the dissociation step *Hf(NH2)(HF)F → *Hf(NH2)F + *HF on the (100) facet of HfN terminated by both Hf and N was studied in RPBE//rev-vdW-DF2 (remark: freeing the products takes more than this barrier; a reactant or product has no intact minimum), where its activation barrier from the adsorbed reactant equals 0.10 eV. Within LAK on r2SCAN geometries, an O atom (bonded to 3 In and 1 Zn; 3.88 Å from the defect) at an O vacancy with one H 4.1 Å away (charge +1; as H on metal; the missing O was bonded to 4 In; the metals nearest to the vacant site are In at 2.2 Å, In at 2.3 Å, In at 2.5 Å, In at 2.7 Å and Zn at 2.9 Å) in amorphous In-Zn-O with In:Zn = 5:1 (remark: such values missed their lab check; a learned potential made the glass; the sign means little, as η is near 1) is found to have a quadrupole coupling C_Q of ¹⁷O of 2.33 MHz. The etch step *GeF + HF(g) → *GeF-F + H (on 1 O) (HF splitting its H-F bond) on fluorinated rutile GeO2(110) with 5.6 terminal and 5.6 bridging F per nm² (supercell cross-section 1.07 nm²) was studied in HSE06-D3(BJ)//r2SCAN+rVV10 (remark: sensitive to the slab's thickness), where its calculated gap of the thin slab with its surface states (before the step) equals 4.05 eV, its highest occupied level of the slab (before the step, relative to vacuum) equals -10.79 eV and its lowest unoccupied level of the slab (before the step, relative to vacuum) equals -6.74 eV. A C atom (bonded to O and 2 C) of intact adsorbed hexafluoroacetylacetone (enol) on hydroxylated monoclinic HfO2(001), with 7.6 bridging OH per nm² (coverage 0.95 per nm²) was studied in PBEsol ΔSCF on r2SCAN+rVV10 geometries (remark: not checked against measurements; at best metastable, as a reacted form is lower), where its core-level C 1s binding-energy shift (relative to C bonded to O and 2 C in gaseous Hhfac, 1.31, 1.36 and 1.52 Å from its heavy neighbours) equals -2.51 eV. Within LAK on r2SCAN geometries, a Ga atom (with a share of the trapped electrons; neighbours O at 1.84, 1.86 and 1.95 Å; nearest metal Ga at 2.41 Å; 2.73 Å from the defect) at interstitial H (charge -1; as a hydroxyl; nearest metals Ga at 2.3 Å, Zn at 2.6 Å, Zn at 2.7 Å, Ga at 2.7 Å and Ga at 3.4 Å) in amorphous Ga-Zn-O with Ga:Zn = 1:5 (remark: such values missed their lab check; a learned potential made the glass; metals trap two of the electrons, and in HSE06 such forms are almost never as stable as charge +1; the sign means little, as η is near 1) is found to have a quadrupole coupling C_Q of ⁷¹Ga of -24.5 MHz and a field-gradient asymmetry η of 0.84. polar orthorhombic HfO2 (space group Pca2_1) with 6.25% of the cations replaced by Sc and 3.12% by Mo (σ = 0, one Hf29Sc2MoO64 SQS supercell, coherent polarization reversal with polar/spacer layer exchange) was studied in r²SCAN (remark: the same calculation in r2SCAN+rVV10 missed its lab check; another path to the same state is lower; real films switch at far lower fields), where its intrinsic coercive field from the path's steepest slope (forward) equals 19.7 MV/cm and its intrinsic coercive field from the path's steepest slope (backward) equals 17.8 MV/cm. Within RPBE, Ni2Al3 (space group P-3m1, No. 164) (D5₁₃ lattice, pulled along [2-1-10], other five stress components held at zero) (remark: the same calculation in r2SCAN missed its lab check; in r2SCAN an instability sets in before the peak) is found to have an ideal tensile strength (first peak of the true stress) of 22.3 GPa. Within r2SCAN on r2SCAN+rVV10 geometries, a surface Al atom (bonded to H and 9 Al; 0.2 Å above the adsorbate-free surface's top heavy atom) beside the adsorbed product of the step NH3 → NH2* + H* (NH3 dissociates at a bond to H) on pristine aluminum (111) substrate (coverage 0.91 × 10¹⁴ cm⁻²) (remark: the product may have lower forms) is found to have a Bader charge of Al (ground state) of 0.71 e and a Bader charge of Al (with the core hole, counting its charge) of -0.71 e. Aluminum on the nitrogen site in 2H-aluminum nitride (N↑ − N↓ equivalent to 3 μB at q = +1 and 2 μB at q = 0) was studied in HSE (remark: the carrier changes its orbital on the way; such barriers missed their lab check, and real ones can be far lower), where its Marcus capture barrier (electron capture at charge +1) equals 0.55 eV and its Marcus capture barrier (hole capture at charge 0) equals 2.46 eV. a bilayer of GaSe-type Ga2SeTe (Se-Ga-Ga-Te from the bottom) in AbbA CbbC stacking (stacking listed bottom to top, anions in uppercase) was studied in rev-vdW-DF2 (remark: not checked against measurements; sensitive to the choice of valence shells), where its energy relative to AbbA BaaB stacking equals -5.67 meV per unit cell and its interlayer spacing between the facing atomic planes equals 3.258 Å. Within HSE, tin at the germanium position next to a vacant silicon site in zinc-blende Si0.5Ge0.5 (an ordered alloy, charge +1, spin 1/2, about Cs symmetry, nucleus: Ge with 3 Si at 2.40 to 2.44 Å, 3.86 Å from the atom with the most spin, mean of 2 alike) (remark: sensitive to the k-mesh; rough, as it's sensitive to the k-mesh; the isotropic part lacks core polarization) is found to have a principal ⁷³Ge hyperfine value (smallest in size) of -18.4 MHz, a principal ⁷³Ge hyperfine value (middle in size) of -18.8 MHz and a principal ⁷³Ge hyperfine value (largest in size) of -30.7 MHz. Sb segregated at the Σ3 (111)[1-10] symmetric tilt grain boundary in fcc Cu (most stable solute configuration, Γ = 1/0.66 atoms/nm²) was studied in r²SCAN, where its shortest Sb-Cu distance from the solute equals 2.61 Å, its Bader charge of the Sb solute equals 0.08 e and its Voronoi volume of the Sb solute equals 12.7 Å³. the vapor-phase ligand metathesis of SiH2I2 with Ga(CH3)3 giving SiHI2CH3 and GaH(CH3)2 was studied in PW6B95-D3(BJ)//ωB97X-D3(BJ) (remark: not checked against measurements), where its activation enthalpy at 298 K (from separated reactants, singlet path) equals 74.1 kJ/mol. Zr(CH3C(CH2)CH3)Cl3 adsorbed on Al-terminated D023-ZrAl3(110) was studied in rev-vdW-DF2, where its net Bader charge on the adsorbate equals -2.16 e, its work function change on adsorption (one adsorbate per 1.47 nm²) equals 0.03 eV and its highest harmonic wavenumber of the adsorbate equals 2996 cm-1. the aqueous conversion of [Au(C2H4NO2)(OH)(H2O)]⁺ (square planar, singlet, ligand bound by 1 amine N and 1 carboxyl O) to [Au(C2H5NO2)(OH)2(H2O)]⁺ (square planar, singlet, ligand bound by 1 amine N, protonated at carboxyl O) (balanced by liquid water; ligand, in any protonation state: glycinate) was studied in ωB97M-V/SMD//B3LYP-D4 with no outer waters (remark: not checked against measurements), where its standard Gibbs energy change at 25 °C equals 26.1 kJ/mol. An O atom (neighbours Ga at 1.87 Å (which has 4 O), Ga at 1.88 Å (4 O), Ga at 2.03 Å (3 O); 2.61 Å from the defect) at an O vacancy holding one H (charge -1; as H on metal; the missing O was bonded to 2 Ga and 1 Zn; nearest metals Ga at 1.7 Å, Ga at 2.0 Å, Zn at 2.2 Å, Ga at 3.6 Å and Ga at 3.6 Å) in amorphous Ga-Zn-O with Ga:Zn = 1:1 was studied in HSE06 on r2SCAN geometries (remark: such values missed their lab check; a learned potential made the glass; metals trap two of the electrons), where its quadrupole coupling C_Q of ¹⁷O equals 5.39 MHz and its field-gradient asymmetry η equals 0.29. Within rev-vdW-DF2, the HfI4 adsorbate on the Si termination of HfSi(210) (axis convention b < c < a) is found to have a shortest bond from adsorbate Hf to surface Si of 2.57 Å, a shortest bond from adsorbate Hf to surface Hf of 3.15 Å, a shortest bond from adsorbate I to surface Hf of 2.97 Å and a longest Hf-I bond length within the adsorbate of 3.04 Å. Within PBE0-D3(BJ) on r2SCAN+rVV10 geometries, the reaction S-S + CH3OH → S-OCH3 + H-S of one molecule with one S-S bond in a-GeS2 (at one 2.06 Å bond picked for a low product, with the attacked S bonded to 1 S and 1 Ge, and the leaving S to 1 S and 1 Ge at an angle of 95° to the bond) (remark: not checked against measurements; a learned potential made the glass) is found to have an energy of the molecule beside the bond before it reacts (relative to the free gas and the empty glass) of -0.42 eV. Within RPBE on rescaled rev-vdW-DF2 geometries, O occupying an interstitial site under the Ni-terminated (100) surface of delta-Ni2Si (b<a<c axes, O at 1.9 atoms per nm², lowest-energy site in the 2.15–4.3 Å depth range) (remark: the same calculation in rev-vdW-DF2 missed its lab check on pure metals; the clean slab may be magnetic) is found to have an absorption energy (O taken from gaseous H2O minus H2, negative if exothermic) of 2.84 eV. polar orthorhombic (Pca21) ZrO2 with Ti on 12.5% of the cation sites ((111) film at 0% biaxial strain, one quasi-random Zr28Ti4O64 cell, lowest unconstrained path found for polarization reversal in 32 formula units) was studied in GGA-PBEsol (remark: not checked against measurements), where its switching barrier equals 20.4 meV per formula unit. The band of the skeletal bend at N bonded to two C and Hf (mixed with the torsion of CH3 bonded to C; skeletal bend at Hf bonded to Ge and three N; the lower in wavenumber of 2 such; one mode per cell) at the reacting site after the step Ge-H* + Hf(NEtMe)4 → Ge-Hf(NEtMe)3* + HNEtMe on 2×1-reconstructed (100) face of germanium with one hydrogen atom chemisorbed on every dimer atom (supercell cross-section 1.3 nm²) was studied in rev-vdW-DF2 (remark: the product may have lower forms), where its harmonic wavenumber equals 305 cm-1. a substitutional magnesium impurity on a host site 2.2 Å below the stepped (211) face of rhodium was studied in r2SCAN+rVV10 on rescaled rev-vdW-DF2 geometries (remark: the same calculation in rev-vdW-DF2 missed its lab check on pure metals; the slab may have a lower magnetic state), where its substitution energy (Mg taken from solid Mg, Rh returned to solid Rh) equals -1.10 eV and its segregation energy (from the like site 4.5 Å deep, negative if this site is favored) equals -0.51 eV. Substitutional S on the C site at the Si core of the vacancy Frank partial in silicon carbide (space group P63mc, No. 186) (4H polytype, b = 1/4[0001], line direction ⟨11-20⟩, fault plane (0001), lowest-energy core found, one defect every 12.3 Å along the line) was studied in HSE06 on r2SCAN geometries (remark: the same calculation in r2SCAN missed its lab check in Si), where its binding energy to the dislocation (positive if they attract, Fermi level 0.59 eV above the valence band) equals 1.78 eV and its binding energy to the dislocation (positive if they attract, Fermi level 2.27 eV above the valence band) equals 2.78 eV. Within HSE, technetium at the zinc position in wurtzite zinc(II) oxide (charge +2, spin 1/2, about Cs symmetry, nucleus: O with 1 Tc at 1.84 Å and 3 Zn at 2.08 to 2.19 Å, 1.84 Å from the atom with the most spin) (remark: the ground state is unsure) is found to have an isotropic ¹⁷O hyperfine coupling a of -5.16 MHz, an axial ¹⁷O hyperfine coupling b (A∥ = a + 2b) of -15.4 MHz, a quadrupole coupling eQVzz/h of ¹⁷O of 3.21 MHz, a field-gradient asymmetry η of 0.44, a net spin on the atom (in its Voronoi cell) of 0.086 electrons and a net s spin on the atom (in its PAW sphere) of 0.001 electrons. Within LAK on r2SCAN geometries, an In atom (bonded to 4 O; to 5 O without the defect; 2.75 Å from the defect) at an O vacancy (charge 0; the missing O was bonded to 2 In, 1 Ga and 1 Zn; nearest metals In at 1.7 Å, Zn at 1.9 Å, Ga at 2.1 Å, In at 2.7 Å and Zn at 3.7 Å) in amorphous phase of In-Ga-Zn-O with 2:1:3 cation stoichiometry (remark: such values missed their lab check, which had only other elements; a learned potential made the glass) is found to have a quadrupole coupling C_Q of ¹¹⁵In of -169 MHz. Within HSE06 on r2SCAN geometries, a Ga atom (bonded to 4 O; 3.51 Å from the defect) at an O vacancy (charge 0; the missing O was bonded to 2 In and 2 Zn; nearest metals Zn at 1.6 Å, Zn at 1.7 Å, In at 2.0 Å, In at 2.3 Å and Ga at 3.3 Å) in amorphous phase of In-Ga-Zn-O with 5:1:3 cation stoichiometry (remark: such values missed their lab check; a learned potential made the glass; the structure isn't a minimum in HSE06) is found to have a quadrupole coupling C_Q of ⁷¹Ga of -9.0 MHz. Within r²SCAN, platinum dialuminide (space group Fm-3m, No. 225) (fluorite-type structure, at 4 GPa hydrostatic pressure, shear on (001) along [110] with other stresses relaxed, stress and strain relative to the pressurized state) (remark: past the first instability in r2SCAN) is found to have a distance between the Al-Al neighbours that the load stretches most (at 10.5% shear strain) of 3.082 Å, a distance between the Al-Al neighbours that the load stretches most (at 14% shear strain) of 3.149 Å, a distance between the Al-Al neighbours that the load stretches most (at 17.5% shear strain) of 3.225 Å, a distance between the Al-Al neighbours that the load stretches most (at 21% shear strain) of 3.300 Å, a distance between the Al-Al neighbours that the load stretches most (at 24.5% shear strain) of 3.374 Å and a distance between the Al-Al neighbours that the load stretches most (at 28% shear strain) of 3.450 Å. Within binary-encounter-Bethe (BEB) theory on G0W0 levels//ωB97X-D3(BJ), gaseous SiCpCl (name: chloro(cyclopentadienyl)silicon) (remark: this method missed its lab check) is found to have a peak total electron-impact ionization cross section of 19.0 Å². The etch step (*O)SiF3 + HF(g) + H2O(g) → *OH + H2O(g) + SiF4(g) (HF breaking the last Si-O back bond, with H2O as the proton's relay; once the site has reacted with 2 HF) on a-SiO2 slab carrying 1.4 free OH per nm² of surface (Si site with initial Si-F bond lengths of 1.56, 1.57 and 1.58 Å and Si-O of 1.59 Å, cleavage of the 1.59 Å bond, 1.45 nm² surface cell) was studied in HSE06-D3(BJ)//r2SCAN+rVV10 with a CCSD(T) cluster correction (remark: not checked against measurements; one patch of a glass that a learned potential made; one site of one small amorphous model; the surface is metastable, as it has a lower form), where its co-adsorption energy of both molecules before reaction (negative if bound) equals -1.13 eV, its reaction energy (from the separated reactants to the separated products) equals 0.05 eV, its reaction energy (from the separated reactants to the adsorbed products, before desorption) equals -1.04 eV and its desorption energy of both gaseous products equals 1.08 eV. Within r²SCAN, lithium at the gallium position next to magnesium at the gallium position in hexagonal gallium(III) nitride (N↑ − N↓ equivalent to 2 μB at q = +1 and 1 μB at q = 0) (remark: the same atoms are lower as another defect; the spin is unsure; from an extrapolated curve; such barriers missed their lab check, and real ones can be far lower) is found to have a Marcus capture barrier (electron capture at charge +1) of 0.75 eV, a classical capture barrier from the configuration-coordinate curves (hole capture at charge 0) of 0.18 eV and a Marcus capture barrier (hole capture at charge 0) of 0.18 eV. Within HSE06 on r2SCAN geometries, a Zn atom (bonded to 4 O at 1.93 to 2.08 Å) in amorphous In-Zn oxide (In:Zn = 2:1) (defect-free, quenched sample 6) (remark: such values missed their lab check; a learned potential made the glass) is found to have a quadrupole coupling C_Q of ⁶⁷Zn of -23.4 MHz. the elementary step Ta(CH3)2(NH2)Cl2(ad) → Ta(CH3)(NH2)Cl2(ad) + CH3(ad) on ε-TaN(10-11) terminated by N atoms was studied in optB88-vdW//rev-vdW-DF2 (remark: this method puts whole depositions too far uphill; a bond is so stretched that an adsorbate may be little more than its pieces), where its reaction energy (each species adsorbed separately) equals -0.83 eV.